First-principles data

Q: What does EAM (force field) give for monoclinic Al1 Cu5 in C2/m, no. 12?
A: The Hill-averaged shear modulus GH is 52.10 GPa and the aggregate Young's modulus Y (VRH) is 139.5 GPa.

Task: estimate the r2SCAN+rVV10 result for a freestanding sheet of monoclinic Bi2 In1 Sb1 Se3 Te3 in Cm, no. 8 (2-layer slab).
Answer: calculated lowest direct band-gap energy E_dir 0.805 eV

Q: What does HSEsol give for triclinic S4 Se5 in P1, no. 1?
A: The calculated VBM–CBM gap is 1.72 eV.

Task: estimate the PBE+D3(BJ) result for Cd on the Al site (CdAl) (site 7 of 8) in monoclinic ordered AlSe0.625S0.375 in Pm, no. 6 (1 out of 16).
Answer: unit-cell edge length a 6.394 Å, lattice parameter b 3.693 Å, lattice constant c 15.89 Å, ⟨d⟩ from the doped site to its 4 NNs 2.612 Å and volume change per atom -0.153 %

Task: estimate the SevenNet-0 (machine-learned potential) result for orthorhombic Co2 Si2 Zr1 in Fmmm, no. 69.
Answer: frequency of the highest optical mode at Γ in the computed cell 461.4 cm-1

Q: What does PET-OMat-S (machine-learned potential) give for hexagonal Hf1 Mo3 N6 Nb2 in P-62m, no. 189?
A: The bulk modulus B0 is 322 GPa.

Task: estimate the rVV10 result for orthorhombic B6 Cr2 Th1 in Immm, no. 71.
Answer: density of states within about 0.4 eV of the Fermi energy 0.420 states/eV per atom

Task: estimate the CHGNet 0.3.0+D3(BJ) (machine-learned potential) result for the (110) face of chalcopyrite MgSiAs2 in I-42d, no. 122 (d_slab = 12.6 Å).
Answer: surface formation energy 0.67 J/m^2

Q: What does GLLB-SC give for orthorhombic Bi2 I2 S1 Se1 in Pmc21, no. 26?
A: The hole effective mass (harmonic mean over directions) is 1.619 m0.

Task: estimate the DFT (PBEsol) result for the (11-20) face of trigonal Cu1 O2 Zn1 in P3m1, no. 156 (d_slab = 8.0 Å).
Answer: work function φ 5.66 eV

Task: estimate the PET-MAD-S 1.6 (machine-learned potential) result for monoclinic ordered W0.5Mo0.5Ge0.5Si1.5 in Pm, no. 6.
Answer: cell volume per atom 13.7 Å3/atom

Task: estimate the PBE+D3(BJ) result for I on the Te site (ITe) in trigonal As2 C2 Te1 in P-3m1, no. 164 (1 out of 7).
Answer: density of states within about 0.4 eV of the Fermi energy 0.248 states/eV per atom

Q: What does revPBE+D3(BJ) give for the (11-20) surface of InGaAlAs3 in P3m1 (6.3 Å film)?
A: The IP is 5.03 eV.

Q: What does r2SCAN+rVV10 give for AlGaPAs in R3m?
A: The cell volume per atom is 21.4 Å3/atom.

Q: What does DFT (PBE) give for the (110) face of tetragonal Nb1 O2 in I41/a, no. 88 (d_slab = 6.9 Å)?
A: The surface formation energy is 0.79 J/m^2.

Task: estimate the r2SCAN meta-GGA result for a neutral P vacancy (site 3 of 3) in Nb4AsP3 in Pmm2 (32-atom cell).
Answer: density of states within about 0.4 eV of the Fermi energy 0.340 states/eV per atom